compound, space group, system, method, remark, result
gaseous MoF3Cl3⁺, -, "doublet, cation of: trichlorotrifluoromolybdenum", ωB97X-D3(BJ), -, Hirshfeld charge on the Mo atom 1.00 e; least positive Hirshfeld charge on one F atom -0.13 e; most positive Hirshfeld charge on one F atom -0.11 e; least positive Hirshfeld charge on one Cl atom 0.10 e; most positive Hirshfeld charge on one Cl atom 0.13 e; Hirshfeld spin population on the Mo atom 0.00
gaseous CoCp(PH3)⁺, -, "quartet, cation of: (cyclopentadienyl)(phosphine)cobalt", PBE0-D3(BJ)//ωB97X-D3(BJ), "the doublet is spin-contaminated, so the true gap may differ much", electronic energy of the doublet relative to the quartet 0.46 eV
"O-covered TiN(111) (1 ML O in the sites the next N layer would occupy), 1/3 of the O carrying H", -, "inhibitor layer of bis(dimethylamino)dimethylsilane (bound by SiMe2(NMe2)2 + H* → SiC4H12N* + C2H7N), supercell area of 1.62 nm²", optB88-vdW//r2SCAN+rVV10, r2SCAN+rVV10 missed its lab check on layers' densities and losses; sensitive to the site; some protons have moved; this layer may not form, reaction energy per added molecule (from 0 to 0.6 per nm²) -2.06 eV; reaction energy per added molecule (from 0.6 to 1.2 per nm²) -1.25 eV; reaction energy per added molecule (from 1.2 to 1.8 per nm²) -0.76 eV; reaction energy per added molecule (from 1.8 to 2.5 per nm²) -0.64 eV
interstitial H at the interface between SiO2 and Si0.75Ge0.25(001) strained to the Si lattice, -, "3.9 Å from interface 2 inside Si0.75Ge0.25, charge-dependent bonding: 2 Si at +1, 1 Si at -1", TASK, one site in one model; shallow levels aren't counted, stable charge with the Fermi level at the VBM of Si0.75Ge0.25 1 e; stable charge with the Fermi level at the CBM of Si0.75Ge0.25 -1 e
monoclinic HfO4Zr, Pc, "Cu_Hf, N↑ − N↓ equivalent to 3 μB at q = 0 and 2 μB at q = -1", HISS, the same atoms are lower as another defect; the spin is unsure; a lower electronic state was found; such values missed their lab check, emission width at 0 K (electron capture at charge 0) 0.46 eV
RhO(acac) on Rh(211), -, acac: acetylacetonate, rev-vdW-DF2, this method missed its lab check, "formation energy (against Rh(s), CH4(g), H2O(g) and H2(g)) 4.11 eV"
WC, P-6m2, "dissolved Mg, rich limits set by the pure elements or spontaneous vacancies, ignoring other compounds", optB86b-vdW on r2SCAN geometries, the same calculation in r2SCAN missed its lab check; may not be converged with the cell's size; this route is in doubt, "equilibrium activation energy of diffusion by W vacancies, from its most stable site (W-rich) 9.25 eV; equilibrium activation energy of diffusion by W vacancies, from its most stable site (C-rich) 8.76 eV"
beta-Ga2O3, C2/m, "nearest-neighbor N_O–N_O pair, charge state -1, S = 1/2, on two O sites coordinated by 3 and 3 Ga at average distances of 1.87 and 1.87 Å respectively, approximately C_2h symmetry", r2SCAN on HSE06 geometries, this charge is never the stable one, net spin on all the Ga atoms -0.01 electrons; net spin on all the N atoms 0.96 electrons; net spin on all the O atoms 0.05 electrons
MgO, Fm-3m, "Al on Mg's site, charge +1, no free-carrier scattering, 1e20 defects/cm³", HSE06 (partly with r2SCAN force constants) + T-matrix and Boltzmann transport, the same calculation in r2SCAN missed its lab check on dopants that give free carriers; the defect's scattering is probably a little low, reduction of the lattice thermal conductivity at 300 K 8.3 %; added thermal resistivity at 300 K 1.6 m K/kW
clean tungsten (110) versus OH-terminated amorphous SiO2 (4.1 OH/nm²), -, "initial uptake of (cyclopentadienyl)tris(dimethylamido)hafnium after the inhibitor iodoethane (100 Pa; a layer with a one-molecule gap in each cell wherever it stays), P_prec = 10 Pa", transition-state theory on rev-vdW-DF2//r2SCAN+rVV10 (no better than guessing on published processes), "this method missed its lab check on sticking probabilities; first steps on ideal surfaces, not a film's selectivity; one patch of a glass that a learned potential made; the slab has a lower form; this approach missed its lab check on selectivity; uptake on W(110) is rough", log10 of the uptake rate on W(110) over that on SiO2 (150 °C) -5.0; log10 of the uptake rate on W(110) over that on SiO2 (250 °C) -6.1; log10 of the uptake rate on W(110) over that on SiO2 (350 °C) -6.9
a parallel bilayer of boron phosphide on MoS2 midway between AbA Bc and AbA Ca stacking, -, "sites lettered from the bottom, anions in capitals, strained to a common lattice", rev-vdW-DF2, not checked against measurements; sensitive to the choice of valence shells, energy relative to AbA Bc stacking 26.96 meV per unit cell; interlayer spacing between the facing atomic planes 3.435 Å
monoclinic HfO2, -, Mn_i, HSE06 hybrid DFT, a lower state may be missing; less sure for a partly filled d or f shell; the host's gap may be too narrow; this method missed its lab check, transition level above valence band (+3/+2) 2.14 eV; transition level below conduction band (+3/+2) 3.55 eV; transition level above valence band (+2/+1) 4.03 eV; transition level below conduction band (+2/+1) 1.65 eV